{"formula": "Si(001)–Si3N4 interface", "case": "N atom (bonded to 3 Si at 1.76 to 1.86 Å; 5.2 Å from the defect's centre; 0.1 Å into the amorphous Si3N4 from the interface) at interstitial H (charge +1; 0.4 Å into the Si from the interface) in a stack", "xc": "PBEsol ΔSCF on HSE06 geometries", "remark": "atoms' shifts narrowly missed their lab check; one small model of the interface", "ΔBE (N 1s, same atom, with defect minus without) [eV]": 0.21, "initial-state contribution to the N 1s core-level shift relative to the same atom without the defect [eV]": 0.21, "final-state contribution to the N 1s core-level shift relative to the same atom without the defect [eV]": 0.00}
{"formula": "wurtzite AlN", "sg": "#186", "case": "Hf substitutional on Al complexed with a Mg substitutional on Al, charge 0, atom: N with 2 Al at 1.86 Å, 1 Hf at 1.98 Å and 1 Mg at 2.07 Å, 2.0 Å from the defect", "xc": "HSE06 ΔSCF on r2SCAN geometries", "remark": "such values missed their lab check", "N 1s XPS chemical shift relative to the defect-free host [eV]": -0.35}
{"formula": "GaN with Si3N4 films on its polar faces", "case": "N atom (bonded to 3 Si at 1.71 to 1.83 Å; 4.8 Å from the defect's centre; 5.3 Å into the amorphous Si3N4 from the interface at the N face (000-1) of GaN) at an N vacancy (charge -1; 5.1 Å into the amorphous Si3N4 from the interface at the Ga face (0001) of GaN) in a stack", "xc": "HSE06 ΔSCF", "remark": "atoms' shifts narrowly missed their lab check; one small model of the interface; includes a wider rearrangement of the stack; atoms move off their sites; a lower structure may be missing", "ΔBE (N 1s, same atom, with defect minus without) [eV]": -0.46}
{"formula": "Al0.25Ga0.75N with Si3N4 films on its polar faces", "case": "N atom (bonded to 2 Al at 1.83 to 1.84 Å and 2 Ga at 1.91 to 2.20 Å; 2.5 Å from the defect's centre; 1.5 Å into the Al0.25Ga0.75N from the interface at the N face (000-1) of Al0.25Ga0.75N) at an N vacancy (charge -1; 3.3 Å into the Al0.25Ga0.75N from the interface at the N face (000-1) of Al0.25Ga0.75N) in a stack", "xc": "HSE06 ΔSCF", "remark": "atoms' shifts narrowly missed their lab check; one small model of the interface", "ΔBE (N 1s, same atom, with defect minus without) [eV]": -1.94}
{"formula": "(101) face of alpha-cristobalite SiO2 carrying 4.9 hydroxyls per square nanometre as single silanols", "case": "N atom (in C11H24N3Zr; bonded to H, 2 C and Zr; donating an H bond to O) of reacted ZrCp(NMe2)3 (turned into C11H24N3Zr (with H from the slab, on O)), surface coverage 0.61 nm⁻²", "xc": "HSE06 ΔSCF on r2SCAN+rVV10 geometries", "remark": "not checked against measurements; other products may be lower", "N 1s BE shift relative to the average over 3 N atoms with 2 C and one Zr neighbor in free ZrCp(NMe2)3 molecules [eV]": 2.62}
{"formula": "bare monoclinic HfO2(001)", "case": "N atom (bonded to 2 C and Hf, and to Hf of the surface; N-C 1.47 to 1.48 Å, N-Hf 2.52 Å, N-surface Hf 2.18 Å) of intact adsorbed HfCp(NMe2)3, coverage 0.95 per nm²", "xc": "HSE06 ΔSCF on r2SCAN+rVV10 geometries", "remark": "not checked against measurements; the surface is metastable, as it has a lower form; partly dissociated, with a bond stretched by over 18%; a bond of the surface opens", "core-level N 1s binding-energy shift relative to N bonded to 2 C and Hf in gaseous HfCp(NMe2)3, a mean over 3 such atoms [eV]": 0.80}